DFT results

At the LDA level, MgRuNiGa [F-43m] shows a density of states within about 0.4 eV of the Fermi level of 0.463 states/eV per atom.

According to EAM (force field), CoAgCu [C2/m, no. 12] has a shear modulus (Hill average) of 33.86 GPa, a Young's modulus (Hill average) of 93.32 GPa, a Poisson's ratio (Hill average) of 0.378, a longitudinal speed of sound in a polycrystal of 4.309 km/s, a transverse speed of sound in a polycrystal of 1.908 km/s and an elastic Debye temperature of 267.9 K.

At the BLYP level, In4GaP2As3 [P1] shows a calculated gap between filled and empty levels of 0.000 eV.

At the r2SCAN level, GaAl6P6Sb [Cm, no. 8] shows a lattice constant a of 6.811 Å, a lattice constant b of 3.932 Å and a lattice constant c of 22.69 Å.